{"formula": "Sc3Co2Ga", "sg": "P4/mmm", "case": "neutral Sc vacancy (13-fold site), 24-atom cell", "xc": "HSEsol", "remark": "doubtful", "net spin moment of the cell [μB]": 3.108}
{"formula": "In4Al3P4As3", "sg": "P1, no. 1", "case": "neutral vacant arsenic site (next to 3 Al and 1 In), 28 atoms/cell", "xc": "r2SCAN+D3(BJ)", "net spin moment of the cell [μB]": 0.966, "largest spin moment on one atom [μB]": 0.092}
{"formula": "IOF3", "sg": "P212121, no. 19", "case": "iodine-site tin, Sn doping level: 25%", "xc": "rVV10", "net spin moment of the cell [μB]": 1, "largest spin moment on one atom [μB]": 0.195}
{"formula": "cubic WO3", "case": "tungsten-site copper, Cu doping level: 12.5%", "xc": "DFT-PBEsol", "remark": "doubtful: the moment doesn't fit the electron count, so bands are partly filled on this k-mesh", "net spin moment of the cell [μB]": 1.815, "largest spin moment on one atom [μB]": 0.124}
{"formula": "MnBiVO5", "sg": "P1, no. 1", "case": "manganese-site copper, sublattice concentration 1/4", "xc": "DFT-PBEsol", "net spin moment of the cell [μB]": 4, "largest spin moment on one atom [μB]": 3.929}
{"formula": "LiBa4Ta3O12", "sg": "Im-3m, no. 229", "case": "neutral lithium-on-tantalum antisite defect, 40 atoms/cell", "xc": "PBEsol+SOC", "net spin moment of the cell [μB]": 3.956, "largest spin moment on one atom [μB]": 0.652, "largest orbital moment on one atom, in size [μB]": 0.018}
{"formula": "half-Heusler NbIrGe", "sg": "F-43m, no. 216", "case": "neutral vacant niobium site, 24 atoms/cell", "xc": "OFR2", "remark": "doubtful", "net spin moment of the cell [μB]": 0.333, "largest spin moment on one atom [μB]": 0.055}
{"formula": "Rb2AsP2", "sg": "Fmmm, no. 69", "case": "arsenic-site lead, sublattice concentration 1/6", "xc": "r2SCAN+rVV10", "remark": "doubtful: the moment doesn't fit the electron count, so bands are partly filled on this k-mesh", "net spin moment of the cell [μB]": 0.698, "largest spin moment on one atom [μB]": 0.107}
{"formula": "AgAlGeO4", "sg": "I-4, no. 82", "case": "aluminum-site lead, sublattice concentration 1/5", "xc": "AM05", "net spin moment of the cell [μB]": 0.924, "largest spin moment on one atom [μB]": 0.138}
{"formula": "pyrite PtN2", "case": "platinum-site manganese, Mn doping level: 12.5%", "xc": "mBJ", "net spin moment of the cell [μB]": 3, "largest spin moment on one atom [μB]": 2.799}
{"formula": "MoO3-II", "sg": "P21/m, no. 11", "case": "molybdenum-site indium, sublattice concentration 1/8", "xc": "DFT (LDA)", "net spin moment of the cell [μB]": 3.001, "largest spin moment on one atom [μB]": 0.860}
{"formula": "Rb2NaScBr6", "sg": "I4/m, no. 87", "case": "neutral bromine self-interstitial, 30 atoms/cell", "xc": "r2SCAN+rVV10", "net spin moment of the cell [μB]": 1, "largest spin moment on one atom [μB]": 0.381}
{"formula": "ordered In0.75Ga0.25P0.75As0.25", "sg": "P3m1, no. 156", "case": "neutral vacant phosphorus site (next to 4 In), 32 atoms/cell", "xc": "DFT-r2SCAN", "remark": "doubtful: the moment doesn't fit the electron count, so bands are partly filled on this k-mesh", "net spin moment of the cell [μB]": 0.668, "largest spin moment on one atom [μB]": 0.062}
{"formula": "SrN6", "sg": "Fddd, no. 70", "case": "neutral vacant nitrogen site (3-fold site), 56 atoms/cell", "xc": "DFT-PBEsol", "remark": "doubtful", "net spin moment of the cell [μB]": 1, "largest spin moment on one atom [μB]": 0.148}
{"formula": "TiClI2", "sg": "Ama2, no. 40", "case": "titanium-site zirconium, sublattice concentration 1/8", "xc": "DFT-r2SCAN", "net spin moment of the cell [μB]": 6}
{"formula": "delta-GaSe", "sg": "P63mc", "case": "Al substituting for Se (site 3 of 4), 1 in 24", "xc": "N12", "remark": "doubtful: the moment doesn't fit the electron count, so bands are partly filled on this k-mesh", "net spin moment of the cell [μB]": 0.764, "largest spin moment on one atom [μB]": 0.066}
{"formula": "laitakarite (Bi4Se3)", "case": "bismuth-site beryllium (3-fold site), sublattice concentration 1/16", "xc": "SCAN0", "remark": "doubtful", "net spin moment of the cell [μB]": 0.000, "largest spin moment on one atom [μB]": 0.000}
{"formula": "NiWO4", "sg": "P2/c", "case": "Ti substituting for W, 1 in 4", "xc": "BEEF-vdW", "remark": "not the ground state", "net spin moment of the cell [μB]": 6.022, "largest spin moment on one atom [μB]": 1.386}
{"formula": "LiZnCl3", "sg": "Cmc21, no. 36", "case": "zinc-site copper, sublattice concentration 1/6", "xc": "rVV10", "net spin moment of the cell [μB]": 1, "largest spin moment on one atom [μB]": 0.514}
{"formula": "Ba2Cu2SSe2", "sg": "C2/m, no. 12", "case": "copper-site lead, sublattice concentration 1/8", "xc": "DFT-PBEsol", "remark": "doubtful", "net spin moment of the cell [μB]": 0.333, "largest spin moment on one atom [μB]": 0.046}
{"formula": "MgZn2S3", "sg": "Cm", "case": "In substituting for Zn, 1 in 10", "xc": "DFT-r2SCAN", "net spin moment of the cell [μB]": 0.999, "largest spin moment on one atom [μB]": 0.250}
{"formula": "RbH", "sg": "Pm-3m", "case": "neutral H vacancy, 32-atom cell", "xc": "DFT-PBEsol", "net spin moment of the cell [μB]": 1, "largest spin moment on one atom [μB]": 0.012}
{"formula": "YScO2", "sg": "R-3m, no. 166", "case": "scandium-site bismuth, sublattice concentration 1/7", "xc": "vdW-DF-cx", "remark": "doubtful: the moment doesn't fit the electron count, so bands are partly filled on this k-mesh", "net spin moment of the cell [μB]": 0.945, "largest spin moment on one atom [μB]": 0.079}
{"formula": "tetragonal GeO2", "case": "germanium-site iridium, sublattice concentration 1/8", "xc": "DFT-r2SCAN", "net spin moment of the cell [μB]": 1, "largest spin moment on one atom [μB]": 0.534}